| Crystal | Symmetry | System | Functional | Remark | Result |
|---|---|---|---|---|---|
| KBO2 | R-3c | - | r²SCAN | without LO-TO splitting | highest zone-center phonon 1548 cm⁻¹ |
| lanthanum scandium sulfide La3ScS6 | Pnnm | temp. 300 K | r²SCAN | - | lattice thermal conductivity 2.0 W/(m K); isotopically pure lattice thermal conductivity 2.0 W/(m K); lattice thermal conductivity in 100 nm grains 1.6 W/(m K); lattice thermal diffusivity 1.2 mm²/s; isochoric heat capacity 1.62 MJ/(m³ K); heat capacity weighted anharmonic linewidth percent of frequency 2.0 |